First-principles data

According to r2SCAN+rVV10, CsNaRuBr6 (space group C2, no. 5) has a paramagnetic Curie temperature θp of -18 K. At the r²SCAN level, TiNi3Al2 (space group P4/mmm) shows a paramagnetic Curie temperature θp of 270 K. At the r2SCAN+U level, dittmarite-type KNiPO4·H2O shows a paramagnetic Curie temperature θp of -14 K. According to r2SCAN+U, strontium cobaltite (space group Pna2_1, no. 33) has a paramagnetic Curie temperature θp of -4.4 K. At the r2SCAN+U level, NiGaBO4 (space group Cmcm) shows a paramagnetic Curie temperature θp of -24 K. According to r²SCAN, Gd3ScO6 (space group Cmc21) has a paramagnetic Curie temperature θp of -21 K. At the r2SCAN+U+rVV10 level, CoBr2·2H2O (space group C2/m, no. 12) shows a paramagnetic Curie temperature θp of 5.9 K. When it is measured, the Curie-Weiss temperature is 0 K. At the r2SCAN+U level, CrHfTaO6 (space group P4_2nm, no. 102) shows a paramagnetic Curie temperature θp of -9.6 K. According to r2SCAN+U, Mn3O4 (space group C2/m) has a paramagnetic Curie temperature θp of -66 K. As measured, Mn3O4 (tetragonal spinel, I41/amd) has a Curie-Weiss temperature of -230 K (from susceptibility at 80-340 K, magnetic susceptibility). According to r2SCAN+U, Fr2NaMoF6 (space group Fm-3m, no. 225) has a paramagnetic Curie temperature θp of -1.2 K. According to r²SCAN, ScTaNbO6 (space group P4_2nm, no. 102) has a paramagnetic Curie temperature θp of -10 K. According to r²SCAN, Ca2PtN2 (space group I4/mmm) has a paramagnetic Curie temperature θp of -551 K. According to r²SCAN, Sc2CoPtC (space group P4/mmm, no. 123) has a paramagnetic Curie temperature θp of 399 K. According to r²SCAN, tetragonal spinel nickel chromite has a paramagnetic Curie temperature θp of -365 K. Measurements on NiCr2O4 (spinel, Fd-3m) find a Curie-Weiss temperature of -570 K. According to r2SCAN+U, CaCr(PO4)2 (space group C2/m, no. 12) has a paramagnetic Curie temperature θp of 24 K. At the r2SCAN+U level, Fe3OF7 (space group Cc, no. 9) shows a paramagnetic Curie temperature θp of -130 K.